TiN(111) covered by 2/3 ML O + 1/3 ML OH, both on the N sites that continue the bulk lattice, Cl atom (bonded to Al; accepting an H bond from O) of intact adsorbed AlMe2Cl, θ = 1.08 nm⁻²; r2SCAN on r2SCAN+rVV10 geometries (remark: an idealized termination); initial-state Bader charge of Cl (no core hole): -0.79 e
clean Cu(111), Cl atom (bonded to 3 Cu of the surface) of reacted SiMeCl3 (split into CH3Cl2Si (on Cu) and Cl (on Cu)), θ = 1.14 nm⁻²; r2SCAN on r2SCAN+rVV10 geometries (remark: other products may be lower); initial-state Bader charge of Cl (no core hole): -0.54 e; net Bader charge of the core-ionized chlorine atom, core-hole charge included: -0.03 e; Bader electrons gained by the adsorbate upon core-hole creation (overestimates the charge transfer): 0.55
bare Si(100) slab with p(2×2) dimer buckling, Cl atom (in BCl2; bonded to B; one of 2 alike) of reacted BCl3 (split into BCl2 (on Si) and Cl (on Si)), θ = 0.85 nm⁻²; r2SCAN on r2SCAN+rVV10 geometries (remark: other products may be lower); initial-state Bader charge of Cl (no core hole): -0.69 e; net Bader charge of the core-ionized chlorine atom, core-hole charge included: 0.01 e; Bader electrons gained by the adsorbate upon core-hole creation (overestimates the charge transfer): 0.39; full span of initial-state Cl 2p3/2 XPS shifts within the set of like atoms (highest − lowest): 0.07 eV
SiO2(101) (α-cristobalite, OSiMe3: 2.4 nm⁻², OH: 2.4 nm⁻²), Cl atom (bonded to Ta; Cl-Ta 2.32 Å; one of 4 alike) of intact adsorbed TaCl5, θ = 0.61 nm⁻²; r2SCAN on r2SCAN+rVV10 geometries (remark: one of several forms of this termination); initial-state Bader charge of Cl (no core hole): -0.51 e; net Bader charge of the core-ionized chlorine atom, core-hole charge included: 0.09 e; Bader electrons gained by the adsorbate upon core-hole creation (overestimates the charge transfer): 0.12; full span of initial-state Cl 2p3/2 XPS shifts within the set of like atoms (highest − lowest): 0.19 eV
amorphous Al2O3 with 7.2 OH per nm², Cl atom (in Cl3Hf; bonded to Hf; Cl-Hf 2.42 Å) of the adsorbed product of the step O-H* + HfCl4 → O-HfCl3* + HCl, coverage 0.90 per nm²; r2SCAN on r2SCAN+rVV10 geometries (remark: one small patch, and a learned potential made the glass; the surface is metastable, as it has a lower form; the product may have lower forms); initial-state Bader charge of Cl (no core hole): -0.68 e; net Bader charge of the core-ionized chlorine atom, core-hole charge included: 0.04 e; Bader electrons gained by the adsorbate upon core-hole creation (overestimates the charge transfer): 0.18
Ru(0001), with a quarter layer of O in hcp hollows (2×2), Cl atom (in Cl4Mo; bonded to Mo, and to Ru of the surface; one of 3 alike) of reacted MoCl5 (split into Cl4Mo (on Ru) and Cl (on Ru)), coverage 0.99 per nm²; r2SCAN on r2SCAN+rVV10 geometries (remark: other products may be lower); initial-state Bader charge of Cl (no core hole): -0.45 e; net Bader charge of the core-ionized chlorine atom, core-hole charge included: 0.00 e; Bader electrons gained by the adsorbate upon core-hole creation (overestimates the charge transfer): 0.72; full span of initial-state Cl 2p3/2 XPS shifts within the set of like atoms (highest − lowest): 0.08 eV
Ir(111)-(2×2)-O (θ = 1/4, fcc sites), Cl atom (in Cl2Si; bonded to Si, and to Ir of the surface) of reacted Si2Cl6 (split into Cl2Si (on Ir and O), Cl3OSi (with O from the slab, on Ir) and Cl (on Ir)), θ = 0.98 nm⁻²; r2SCAN on r2SCAN+rVV10 geometries (remark: other products may be lower); initial-state Bader charge of Cl (no core hole): -0.59 e; net Bader charge of the core-ionized chlorine atom, core-hole charge included: -0.04 e; Bader electrons gained by the adsorbate upon core-hole creation (overestimates the charge transfer): 0.71
clean RuAl(110) surface, Cl atom (bonded to Nb) of intact adsorbed NbCl5, θ = 1.00 nm⁻²; r2SCAN on r2SCAN+rVV10 geometries (remark: at best metastable, as a reacted form is lower); initial-state Bader charge of Cl (no core hole): -0.53 e